amorphous In2O3 (a-In2O3), O atom (bonded to 3 In; 3.21 Å from the defect) at an O vacancy with one H 3.3 Å away (charge -1; as H on metal; the missing O was bonded to 3 In; the metals nearest to the vacant site are In at 1.4 Å, In at 1.9 Å, In at 2.3 Å, In at 3.1 Å and In at 3.8 Å) by r2SCAN (remark: not checked against measurements; a learned potential made the glass; metals trap two of the electrons, and in HSE06 such forms are almost never as stable as charge +1; without the cell's charged background, about 0.2 eV higher per unit of positive charge; with the core hole its sign may differ) -> O 1s XPS binding energy shift (initial-state approximation) referenced to the mean of all O sites in the defect-free film -0.10 eV, ΔE_B(O 1s, initial state) with respect to the same site in the defect-free cell -0.05 eV
amorphous InZnO_x (In/Zn = 1/5), O atom (bonded to 2 In and 2 Zn; 3.19 Å from the defect) at an O vacancy (charge +2; the missing O was bonded to 2 In and 2 Zn; nearest metals Zn at 2.3 Å, Zn at 2.4 Å, In at 2.4 Å, In at 2.7 Å and Zn at 2.9 Å) by r2SCAN (remark: not checked against measurements; a learned potential made the glass; without the cell's charged background, about 0.2 eV higher per unit of positive charge; with the core hole its sign may differ) -> O 1s XPS binding energy shift (initial-state approximation) referenced to the mean of all O sites in the defect-free film 0.29 eV, ΔE_B(O 1s, initial state) with respect to the same site in the defect-free cell 0.23 eV
amorphous 5:1:6 indium-gallium-zinc oxide, O atom (bonded to 2 In and 2 Zn; 3.12 Å from the defect) at an O vacancy holding one H (charge -1; as H on metal; the missing O was bonded to 4 Zn; nearest metals Zn at 1.8 Å, Zn at 1.9 Å, Zn at 2.1 Å, Zn at 2.1 Å and Ga at 3.5 Å) by r2SCAN (remark: not checked against measurements; a learned potential made the glass; it may ionize in a larger cell; metals trap two of the electrons, and in HSE06 such forms are almost never as stable as charge +1; without the cell's charged background, about 0.2 eV higher per unit of positive charge; with the core hole its sign may differ) -> O 1s XPS binding energy shift (initial-state approximation) referenced to the mean of all O sites in the defect-free film -0.06 eV, ΔE_B(O 1s, initial state) with respect to the same site in the defect-free cell -0.20 eV
amorphous In-Zn oxide (In:Zn = 5:1), O atom (bonded to 2 In and 1 Zn; to 3 In and 1 Zn without the defect; 3.96 Å from the defect) at an O vacancy (charge +2; the missing O was bonded to 2 In and 1 Zn; nearest metals Zn at 2.3 Å, In at 2.5 Å, In at 2.9 Å, Zn at 3.2 Å and In at 3.2 Å) by r2SCAN (remark: not checked against measurements; a learned potential made the glass; without the cell's charged background, about 0.2 eV higher per unit of positive charge; with the core hole its sign may differ) -> O 1s XPS binding energy shift (initial-state approximation) referenced to the mean of all O sites in the defect-free film -0.43 eV, ΔE_B(O 1s, initial state) with respect to the same site in the defect-free cell -0.27 eV
amorphous GaZnO_x (Ga/Zn = 5/1), O atom (bonded to 3 Ga; 3.66 Å from the defect) at an O vacancy holding one H (charge +1; as H on metal; the missing O was bonded to 3 Ga; nearest metals Ga at 1.7 Å, Ga at 2.7 Å, Ga at 2.8 Å, Ga at 3.1 Å and Ga at 3.4 Å) by r2SCAN (remark: not checked against measurements; a learned potential made the glass; without the cell's charged background, about 0.2 eV higher per unit of positive charge; with the core hole its sign may differ) -> O 1s XPS binding energy shift (initial-state approximation) referenced to the mean of all O sites in the defect-free film -0.19 eV, ΔE_B(O 1s, initial state) with respect to the same site in the defect-free cell -0.06 eV
amorphous 5:1:3 indium-gallium-zinc oxide, O atom (bonded to 2 In and 2 Zn; to 1 In and 2 Zn without the defect; 2.61 Å from the defect) at an O vacancy with one H 3.7 Å away (charge +1; as H on metal; the missing O was bonded to 3 In and 1 Zn; the metals nearest to the vacant site are Zn at 1.6 Å, In at 2.1 Å, In at 2.6 Å, Zn at 3.0 Å and In at 3.0 Å) by r2SCAN (remark: not checked against measurements; a learned potential made the glass; without the cell's charged background, about 0.2 eV higher per unit of positive charge; with the core hole its sign may differ) -> O 1s XPS binding energy shift (initial-state approximation) referenced to the mean of all O sites in the defect-free film -0.18 eV, ΔE_B(O 1s, initial state) with respect to the same site in the defect-free cell 0.17 eV
amorphous GaZnO_x (Ga/Zn = 1/5), O atom (bonded to 1 Ga and 3 Zn; 3.77 Å from the defect) at interstitial H (charge -1; as a hydroxyl; nearest metals Zn at 2.4 Å, Zn at 2.5 Å, Zn at 2.5 Å, Zn at 2.8 Å and Zn at 3.1 Å) by r2SCAN (remark: not checked against measurements; a learned potential made the glass; it may ionize in a larger cell; metals trap two of the electrons, and in HSE06 such forms are almost never as stable as charge +1; without the cell's charged background, about 0.2 eV higher per unit of positive charge; with the core hole its sign may differ) -> O 1s XPS binding energy shift (initial-state approximation) referenced to the mean of all O sites in the defect-free film 0.22 eV, ΔE_B(O 1s, initial state) with respect to the same site in the defect-free cell -0.05 eV
amorphous Ga-Zn oxide (Ga:Zn = 1:2), O atom (bonded to 1 Ga and 3 Zn; 3.99 Å from the defect) at an O vacancy (charge 0; the missing O was bonded to 3 Ga; nearest metals Ga at 1.4 Å, Ga at 1.7 Å, Ga at 2.4 Å, Zn at 3.4 Å and Zn at 3.7 Å) by r2SCAN (remark: not checked against measurements; a learned potential made the glass; includes a lasting rearrangement of the glass; with the core hole its sign may differ) -> O 1s XPS binding energy shift (initial-state approximation) referenced to the mean of all O sites in the defect-free film 0.10 eV, ΔE_B(O 1s, initial state) with respect to the same site in the defect-free cell -0.22 eV
amorphous 4:1:1 indium-gallium-zinc oxide, O atom (bonded to 3 In; 3.45 Å from the defect) at an O vacancy holding one H (charge -1; as H on metal; the missing O was bonded to 4 In; nearest metals In at 1.6 Å, In at 2.0 Å, In at 2.3 Å, In at 2.7 Å and In at 3.8 Å) by r2SCAN (remark: not checked against measurements; a learned potential made the glass; it may ionize in a larger cell; metals trap two of the electrons, and in HSE06 such forms are almost never as stable as charge +1; without the cell's charged background, about 0.2 eV higher per unit of positive charge; with the core hole its sign may differ) -> O 1s XPS binding energy shift (initial-state approximation) referenced to the mean of all O sites in the defect-free film -0.51 eV, ΔE_B(O 1s, initial state) with respect to the same site in the defect-free cell 0.01 eV
amorphous InGaZnO4 (a-InGaZnO4), O atom (bonded to 2 In, 1 Ga and 1 Zn; 3.37 Å from the defect) at interstitial H (charge +1; as a hydroxyl; nearest metals Ga at 2.3 Å, In at 2.5 Å, Zn at 2.5 Å, In at 2.8 Å and In at 3.4 Å) by r2SCAN (remark: not checked against measurements; a learned potential made the glass; includes a lasting rearrangement of the glass; without the cell's charged background, about 0.2 eV higher per unit of positive charge; with the core hole its sign may differ) -> O 1s XPS binding energy shift (initial-state approximation) referenced to the mean of all O sites in the defect-free film 0.14 eV, ΔE_B(O 1s, initial state) with respect to the same site in the defect-free cell -0.03 eV
amorphous GaZnO_x (Ga/Zn = 2/1), O atom (bonded to 3 Ga; 3.71 Å from the defect) at interstitial H (charge +1; as a hydroxyl; nearest metals Ga at 2.3 Å, Ga at 2.5 Å, Ga at 2.5 Å, Ga at 2.7 Å and Zn at 2.8 Å) by r2SCAN (remark: not checked against measurements; a learned potential made the glass; includes a lasting rearrangement of the glass; without the cell's charged background, about 0.2 eV higher per unit of positive charge; with the core hole its sign may differ) -> O 1s XPS binding energy shift (initial-state approximation) referenced to the mean of all O sites in the defect-free film 0.01 eV, ΔE_B(O 1s, initial state) with respect to the same site in the defect-free cell 0.23 eV
amorphous InZnO_x (In/Zn = 2/1), O atom (bonded to 1 In and 3 Zn; 3.95 Å from the defect) at interstitial H (charge +1; as a hydroxyl; nearest metals Zn at 2.4 Å, In at 2.8 Å, In at 2.8 Å, In at 2.9 Å and In at 3.2 Å) by r2SCAN (remark: not checked against measurements; a learned potential made the glass; without the cell's charged background, about 0.2 eV higher per unit of positive charge; with the core hole its sign may differ) -> O 1s XPS binding energy shift (initial-state approximation) referenced to the mean of all O sites in the defect-free film 0.08 eV, ΔE_B(O 1s, initial state) with respect to the same site in the defect-free cell 0.07 eV
amorphous In-Zn oxide (In:Zn = 1:3), O atom (neighbours Zn at 1.95 Å (which has 4 O), Zn at 1.97 Å (4 O), Zn at 1.97 Å (4 O), Zn at 2.05 Å (6 O); 3.33 Å from the defect) at interstitial H (charge -1; as H on metal; nearest metals Zn at 1.6 Å, Zn at 1.9 Å, In at 2.2 Å, Zn at 3.0 Å and Zn at 3.1 Å) by r2SCAN (remark: not checked against measurements; a learned potential made the glass; usually not the lowest form at this charge; without the cell's charged background, about 0.2 eV higher per unit of positive charge; with the core hole its sign may differ) -> O 1s XPS binding energy shift (initial-state approximation) referenced to the mean of all O sites in the defect-free film -0.42 eV, ΔE_B(O 1s, initial state) with respect to the same site in the defect-free cell -0.70 eV
amorphous InGaO_x (In/Ga = 1/5), O atom (bonded to 1 In and 3 Ga; 2.73 Å from the defect) at an O vacancy holding two H (charge +2; as one H on metal and a hydroxyl; the missing O was bonded to 3 Ga; nearest metals Ga at 1.9 Å, Ga at 2.2 Å, Ga at 2.3 Å, In at 3.5 Å and Ga at 3.7 Å) by r2SCAN (remark: not checked against measurements; a learned potential made the glass; without the cell's charged background, about 0.2 eV higher per unit of positive charge; with the core hole its sign may differ) -> O 1s XPS binding energy shift (initial-state approximation) referenced to the mean of all O sites in the defect-free film 0.51 eV, ΔE_B(O 1s, initial state) with respect to the same site in the defect-free cell 0.23 eV
amorphous 3:2:1 indium-gallium-zinc oxide, O atom (bonded to 2 In and 1 Ga; 3.16 Å from the defect) at an O vacancy (charge +2; the missing O was bonded to 1 In and 2 Ga; nearest metals Ga at 1.7 Å, In at 2.4 Å, Ga at 2.9 Å, Ga at 3.0 Å and In at 3.4 Å) by r2SCAN (remark: not checked against measurements; a learned potential made the glass; includes a lasting rearrangement of the glass; without the cell's charged background, about 0.2 eV higher per unit of positive charge; with the core hole its sign may differ) -> O 1s XPS binding energy shift (initial-state approximation) referenced to the mean of all O sites in the defect-free film 0.13 eV, ΔE_B(O 1s, initial state) with respect to the same site in the defect-free cell 0.07 eV
amorphous 2:1:3 indium-gallium-zinc oxide, O atom (bonded to 1 Ga and 3 Zn; 3.05 Å from the defect) at an O vacancy holding one H (charge -1; as H on metal; the missing O was bonded to 1 In and 2 Zn; nearest metals Zn at 1.2 Å, In at 1.8 Å, Zn at 2.0 Å, Zn at 3.2 Å and Zn at 3.3 Å) by r2SCAN (remark: not checked against measurements; a learned potential made the glass; it may ionize in a larger cell; metals trap two of the electrons, and in HSE06 such forms are almost never as stable as charge +1; without the cell's charged background, about 0.2 eV higher per unit of positive charge; with the core hole its sign may differ) -> O 1s XPS binding energy shift (initial-state approximation) referenced to the mean of all O sites in the defect-free film 0.63 eV, ΔE_B(O 1s, initial state) with respect to the same site in the defect-free cell 0.18 eV
amorphous In-Ga-Zn oxide (In:Ga:Zn = 1:1:2), O atom (bonded to 2 Ga and 1 Zn; 3.72 Å from the defect) at interstitial H (charge +1; as a hydroxyl; nearest metals Zn at 2.4 Å, Zn at 2.6 Å, Zn at 2.8 Å, Ga at 2.9 Å and In at 3.0 Å) by r2SCAN (remark: not checked against measurements; a learned potential made the glass; includes a lasting rearrangement of the glass; without the cell's charged background, about 0.2 eV higher per unit of positive charge; with the core hole its sign may differ) -> O 1s XPS binding energy shift (initial-state approximation) referenced to the mean of all O sites in the defect-free film -0.09 eV, ΔE_B(O 1s, initial state) with respect to the same site in the defect-free cell 0.00 eV
amorphous InGaO_x (In/Ga = 3/1), O atom (bonded to 3 In and 1 Ga; 3.23 Å from the defect) at an O vacancy holding one H (charge +1; as H on metal; the missing O was bonded to 4 In; nearest metals In at 2.2 Å, In at 2.3 Å, In at 2.3 Å, In at 2.4 Å and In at 3.6 Å) by r2SCAN (remark: not checked against measurements; a learned potential made the glass; without the cell's charged background, about 0.2 eV higher per unit of positive charge; with the core hole its sign may differ) -> O 1s XPS binding energy shift (initial-state approximation) referenced to the mean of all O sites in the defect-free film 0.21 eV, ΔE_B(O 1s, initial state) with respect to the same site in the defect-free cell -0.02 eV
amorphous InGaO_x (In/Ga = 1/1), O atom (bonded to 3 In and 1 Ga; to 4 In without the defect; 3.54 Å from the defect) at interstitial H (charge -1; as a hydroxyl; nearest metals Ga at 2.4 Å, Ga at 2.6 Å, Ga at 2.6 Å, In at 2.7 Å and In at 3.4 Å) by r2SCAN (remark: not checked against measurements; a learned potential made the glass; metals trap two of the electrons, and in HSE06 such forms are almost never as stable as charge +1; without the cell's charged background, about 0.2 eV higher per unit of positive charge; with the core hole its sign may differ) -> O 1s XPS binding energy shift (initial-state approximation) referenced to the mean of all O sites in the defect-free film -0.11 eV, ΔE_B(O 1s, initial state) with respect to the same site in the defect-free cell -0.24 eV
amorphous 1:2:1 indium-gallium-zinc oxide, O atom (bonded to 1 In, 1 Ga and 1 Zn; 3.54 Å from the defect) at an O vacancy (charge +2; the missing O was bonded to 2 Ga and 1 Zn; nearest metals Zn at 2.1 Å, Ga at 2.3 Å, Ga at 2.9 Å, Ga at 3.0 Å and Zn at 3.7 Å) by r2SCAN (remark: not checked against measurements; a learned potential made the glass; without the cell's charged background, about 0.2 eV higher per unit of positive charge; with the core hole its sign may differ) -> O 1s XPS binding energy shift (initial-state approximation) referenced to the mean of all O sites in the defect-free film 0.33 eV, ΔE_B(O 1s, initial state) with respect to the same site in the defect-free cell 0.07 eV
amorphous 3:1:1 indium-gallium-zinc oxide, O atom (bonded to 3 In and 2 Zn; to 3 In and 1 Zn without the defect; 3.70 Å from the defect) at an O vacancy holding one H (charge -1; as H on metal; the missing O was bonded to 2 In and 1 Ga; nearest metals In at 2.0 Å, Ga at 2.2 Å, In at 2.3 Å, In at 3.4 Å and Ga at 3.6 Å) by r2SCAN (remark: not checked against measurements; a learned potential made the glass; metals trap two of the electrons, and in HSE06 such forms are almost never as stable as charge +1; without the cell's charged background, about 0.2 eV higher per unit of positive charge; with the core hole its sign may differ) -> O 1s XPS binding energy shift (initial-state approximation) referenced to the mean of all O sites in the defect-free film -0.29 eV, ΔE_B(O 1s, initial state) with respect to the same site in the defect-free cell -0.24 eV
amorphous Ga2O3 (a-Ga2O3), O atom (bonded to 3 Ga; 3.21 Å from the defect) at interstitial H (charge -1; as a hydroxyl; nearest metals Ga at 2.3 Å, Ga at 2.5 Å, Ga at 2.7 Å, Ga at 2.8 Å and Ga at 3.0 Å) by r2SCAN (remark: not checked against measurements; a learned potential made the glass; metals trap two of the electrons; includes a lasting rearrangement of the glass; without the cell's charged background, about 0.2 eV higher per unit of positive charge; with the core hole its sign may differ) -> O 1s XPS binding energy shift (initial-state approximation) referenced to the mean of all O sites in the defect-free film -0.31 eV, ΔE_B(O 1s, initial state) with respect to the same site in the defect-free cell -0.30 eV
amorphous GaZnO_x (Ga/Zn = 1/1), O atom (bonded to 1 Ga and 2 Zn; 2.98 Å from the defect) at interstitial H (charge -1; as a hydroxyl; nearest metals Zn at 2.2 Å, Zn at 2.3 Å, Zn at 2.4 Å, Zn at 2.5 Å and Zn at 2.8 Å) by r2SCAN (remark: not checked against measurements; a learned potential made the glass; metals trap two of the electrons; includes a lasting rearrangement of the glass; without the cell's charged background, about 0.2 eV higher per unit of positive charge; with the core hole its sign may differ) -> O 1s XPS binding energy shift (initial-state approximation) referenced to the mean of all O sites in the defect-free film -0.20 eV, ΔE_B(O 1s, initial state) with respect to the same site in the defect-free cell -0.10 eV
amorphous In-Ga-Zn oxide (In:Ga:Zn = 1:3:2), O atom (bonded to 1 In and 2 Ga; 3.75 Å from the defect) at an O vacancy (charge +2; the missing O was bonded to 1 In and 2 Ga; nearest metals In at 2.2 Å, Ga at 2.4 Å, Ga at 2.8 Å, Ga at 2.9 Å and Zn at 3.0 Å) by r2SCAN (remark: not checked against measurements; a learned potential made the glass; without the cell's charged background, about 0.2 eV higher per unit of positive charge; with the core hole its sign may differ) -> O 1s XPS binding energy shift (initial-state approximation) referenced to the mean of all O sites in the defect-free film 0.26 eV, ΔE_B(O 1s, initial state) with respect to the same site in the defect-free cell 0.42 eV
amorphous In-Ga-Zn oxide (In:Ga:Zn = 10:1:1), O atom (bonded to 4 In; 3.91 Å from the defect) at an O vacancy (charge +2; the missing O was bonded to 2 In and 1 Zn; nearest metals Zn at 1.7 Å, In at 2.5 Å, In at 2.6 Å, In at 3.4 Å and In at 3.5 Å) by r2SCAN (remark: not checked against measurements; a learned potential made the glass; without the cell's charged background, about 0.2 eV higher per unit of positive charge; with the core hole its sign may differ) -> O 1s XPS binding energy shift (initial-state approximation) referenced to the mean of all O sites in the defect-free film 0.57 eV, ΔE_B(O 1s, initial state) with respect to the same site in the defect-free cell -0.07 eV
amorphous 2:3:1 indium-gallium-zinc oxide, O atom (neighbours Ga at 1.94 Å (which has 5 O), In at 2.12 Å (6 O), Ga at 2.14 Å (5 O), In at 2.25 Å (5 O); 3.74 Å from the defect) at an O vacancy holding one H (charge +1; as H on metal; the missing O was bonded to 1 In and 2 Ga; nearest metals Ga at 1.8 Å, In at 2.2 Å, Ga at 2.5 Å, Ga at 3.4 Å and Ga at 3.8 Å) by r2SCAN (remark: not checked against measurements; a learned potential made the glass; without the cell's charged background, about 0.2 eV higher per unit of positive charge; with the core hole its sign may differ) -> O 1s XPS binding energy shift (initial-state approximation) referenced to the mean of all O sites in the defect-free film -0.09 eV, ΔE_B(O 1s, initial state) with respect to the same site in the defect-free cell -0.54 eV
amorphous InGaO_x (In/Ga = 2/1), O atom (bonded to 2 In and 1 Ga; 2.60 Å from the defect) at an O vacancy holding one H (charge -1; as H on metal; the missing O was bonded to 2 In and 1 Ga; nearest metals Ga at 1.6 Å, In at 1.9 Å, In at 2.4 Å, In at 3.1 Å and Ga at 3.1 Å) by r2SCAN (remark: not checked against measurements; a learned potential made the glass; metals trap two of the electrons, and in HSE06 such forms are almost never as stable as charge +1; without the cell's charged background, about 0.2 eV higher per unit of positive charge; with the core hole its sign may differ) -> O 1s XPS binding energy shift (initial-state approximation) referenced to the mean of all O sites in the defect-free film -0.69 eV, ΔE_B(O 1s, initial state) with respect to the same site in the defect-free cell -0.14 eV
amorphous In-Ga-Zn oxide (In:Ga:Zn = 1:4:1), O atom (bonded to 2 In and 2 Ga; 3.29 Å from the defect) at an O vacancy holding one H (charge +1; as H on metal; the missing O was bonded to 1 In, 1 Ga and 2 Zn; nearest metals Zn at 1.9 Å, Zn at 1.9 Å, In at 2.2 Å, Ga at 2.5 Å and Ga at 3.6 Å) by r2SCAN (remark: not checked against measurements; a learned potential made the glass; without the cell's charged background, about 0.2 eV higher per unit of positive charge; with the core hole its sign may differ) -> O 1s XPS binding energy shift (initial-state approximation) referenced to the mean of all O sites in the defect-free film 0.68 eV, ΔE_B(O 1s, initial state) with respect to the same site in the defect-free cell 0.28 eV
amorphous 2:1:2 indium-gallium-zinc oxide, O atom (bonded to 3 In and 1 Zn; 3.21 Å from the defect) (the higher in shift of 2 such) at an O vacancy with one H 2.2 Å away (charge -1; as H on metal; the missing O was bonded to 2 In and 1 Zn; the metals nearest to the vacant site are Zn at 1.7 Å, In at 2.0 Å, In at 2.4 Å, Zn at 2.9 Å and Ga at 3.5 Å) by r2SCAN (remark: not checked against measurements; a learned potential made the glass; metals trap two of the electrons, and in HSE06 such forms are almost never as stable as charge +1; without the cell's charged background, about 0.2 eV higher per unit of positive charge; with the core hole its sign may differ) -> O 1s XPS binding energy shift (initial-state approximation) referenced to the mean of all O sites in the defect-free film 0.14 eV, ΔE_B(O 1s, initial state) with respect to the same site in the defect-free cell 0.10 eV
amorphous InZnO_x (In/Zn = 1/2), O atom (bonded to 2 In and 2 Zn; 2.47 Å from the defect) at interstitial H (charge -1; as H on metal; nearest metals Zn at 1.6 Å, In at 1.9 Å, Zn at 2.1 Å, Zn at 2.6 Å and Zn at 3.2 Å) by r2SCAN (remark: not checked against measurements; a learned potential made the glass; usually not the lowest form at this charge; without the cell's charged background, about 0.2 eV higher per unit of positive charge; with the core hole its sign may differ) -> O 1s XPS binding energy shift (initial-state approximation) referenced to the mean of all O sites in the defect-free film -0.03 eV, ΔE_B(O 1s, initial state) with respect to the same site in the defect-free cell -0.12 eV
amorphous 1:3:6 indium-gallium-zinc oxide, O atom (bonded to 1 In, 1 Ga and 2 Zn; 2.67 Å from the defect) at an O vacancy (charge 0; the missing O was bonded to 1 In, 1 Ga and 2 Zn; nearest metals In at 1.6 Å, Ga at 1.9 Å, Zn at 2.1 Å, Zn at 2.1 Å and Zn at 3.5 Å) by r2SCAN (remark: not checked against measurements; a learned potential made the glass; with the core hole its sign may differ) -> O 1s XPS binding energy shift (initial-state approximation) referenced to the mean of all O sites in the defect-free film 0.48 eV, ΔE_B(O 1s, initial state) with respect to the same site in the defect-free cell 0.33 eV
amorphous In-Zn oxide (In:Zn = 1:1), O atom (bonded to 4 In; 2.83 Å from the defect) at an O vacancy (charge +2; the missing O was bonded to 2 In and 2 Zn; nearest metals Zn at 2.1 Å, In at 2.3 Å, Zn at 2.5 Å, In at 3.0 Å and In at 3.6 Å) by r2SCAN (remark: not checked against measurements; a learned potential made the glass; includes a lasting rearrangement of the glass; without the cell's charged background, about 0.2 eV higher per unit of positive charge; with the core hole its sign may differ) -> O 1s XPS binding energy shift (initial-state approximation) referenced to the mean of all O sites in the defect-free film 0.09 eV, ΔE_B(O 1s, initial state) with respect to the same site in the defect-free cell 0.27 eV